Computed values

F2Li5O2Rb (C222, no. 21) was studied in PBE, where its calculated density equals 2.77 g/cm³, its E_hull (compound itself excluded from the hull) equals 90 meV/atom and its E_coh per atom equals 3.87 eV/atom. AsFeLi (P4/nmm, no. 129) was studied in r²SCAN, where its calculated density equals 4.84 g/cm³, its E_hull (compound itself excluded from the hull) equals -19 meV/atom, its E_coh per atom equals 3.53 eV/atom and its N(EF) equals 0.08 per eV per atom. Within r²SCAN+D4, Bi2IrRhTi2 (P-4m2, no. 115) is found to have a calculated density of 11.09 g/cm³ and an E_hull (compound itself excluded from the hull) of 39 meV/atom. Zr2BiTe (P-6m2) was studied in r²SCAN, where its calculated density equals 8.48 g/cm³, its E_hull (compound itself excluded from the hull) equals 86 meV/atom, its E_coh per atom equals 4.66 eV/atom and its N(EF) equals 0.98 per eV per atom. Y4Ir7Ga6 (Im-3m) was studied in PBE, where its calculated density equals 11.79 g/cm³, its E_hull (compound itself excluded from the hull) equals -11 meV/atom, its E_coh per atom equals 5.68 eV/atom and its N(EF) equals 0.54 per eV per atom. Within r²SCAN+rVV10, Au4CuKS3 (Ibam, no. 72) is found to have a calculated density of 8.28 g/cm³, an E_hull (compound itself excluded from the hull) of 100 meV/atom and an E_coh per atom of 3.56 eV/atom. Hg3WO6 (P-1) was studied in r²SCAN+rVV10, where its calculated density equals 9.87 g/cm³, its E_hull (compound itself excluded from the hull) equals 56 meV/atom and its E_coh per atom equals 3.94 eV/atom. Within r²SCAN, Ho3In2 (I4/mcm, no. 140) (spin-unpolarized) is found to have a calculated density of 8.63 g/cm³ and a N(EF) of 0.566 per eV per atom. BaCsSb (P4/nmm, no. 129) was studied in r²SCAN+rVV10, where its calculated density equals 4.21 g/cm³, its E_hull (compound itself excluded from the hull) equals 50 meV/atom and its E_coh per atom equals 2.90 eV/atom. F6LiNi2 (C2, no. 5) was studied in r²SCAN+U, where its calculated density equals 4.07 g/cm³. Ag3S4V (P-43m, no. 215) was studied in PBEsol, where its calculated density equals 4.14 g/cm³. Within PBE, BaP2Sn2 (R-3m, no. 166) is found to have a calculated density of 5.11 g/cm³, an E_hull (compound itself excluded from the hull) of -15 meV/atom, an E_coh per atom of 3.57 eV/atom and a N(EF) of 0.01 per eV per atom. Within r²SCAN, Cs2LiO4V (Cmc21, no. 36) is found to have a calculated density of 4.26 g/cm³, an E_hull (compound itself excluded from the hull) of -29 meV/atom and an E_coh per atom of 4.82 eV/atom. Within r²SCAN+U, HgMn3O6 (P2/m, no. 10) is found to have a calculated density of 6.11 g/cm³, an E_hull (compound itself excluded from the hull) of 5 meV/atom and a N(EF) of 0.20 per eV per atom. Within r²SCAN, BNi4Y (Imma, no. 74) is found to have a calculated density of 7.67 g/cm³, an E_coh per atom of 5.27 eV/atom and a N(EF) of 0.473 per eV per atom. Ni2CoSe4 (C2/m) was studied in r²SCAN, where its calculated density equals 6.99 g/cm³, its E_hull (compound itself excluded from the hull) equals 69 meV/atom, its E_coh per atom equals 3.76 eV/atom and its N(EF) equals 0.37 per eV per atom. YCu2 (Imma) was studied in PBE, where its calculated density equals 6.62 g/cm³, its E_hull (compound itself excluded from the hull) equals -38 meV/atom, its E_coh per atom equals 4.02 eV/atom and its N(EF) equals 0.62 per eV per atom. Within r²SCAN, CsCu2Sc3Te6 (C2/m, no. 12) is found to have a calculated density of 5.41 g/cm³, an E_hull (compound itself excluded from the hull) of -16 meV/atom and an E_coh per atom of 4.00 eV/atom. Within r²SCAN, CuNi2RbS4 (Cmmm, no. 65) is found to have a calculated density of 3.50 g/cm³, an E_hull (compound itself excluded from the hull) of 44 meV/atom, an E_coh per atom of 3.83 eV/atom and a N(EF) of 0.13 per eV per atom. AlAuTi (F-43m, no. 216) was studied in r²SCAN, where its calculated density equals 8.08 g/cm³, its E_hull (compound itself excluded from the hull) equals 42 meV/atom and its E_coh per atom equals 4.41 eV/atom. B2Be2CaO6 (P-1, no. 2) was studied in r²SCAN, where its calculated density equals 2.80 g/cm³, its E_hull (compound itself excluded from the hull) equals 43 meV/atom and its E_coh per atom equals 6.46 eV/atom. Within r²SCAN, HoAl (Pbcm) is found to have a calculated density of 6.96 g/cm³, an E_hull (compound itself excluded from the hull) of -16 meV/atom and a N(EF) of 0.57 per eV per atom. When HoAl (Pbcm) is measured, the density is 6.892 g/cm³ (X-ray density). Within r²SCAN+D3, Br7STa3 (Cm, no. 8) is found to have a calculated density of 6.83 g/cm³ and an E_hull (compound itself excluded from the hull) of -29 meV/atom. Within r²SCAN, LaRh3Zn2 (P6/mmm, no. 191) is found to have a calculated density of 9.30 g/cm³, an E_coh per atom of 4.46 eV/atom and a N(EF) of 0.50 per eV per atom.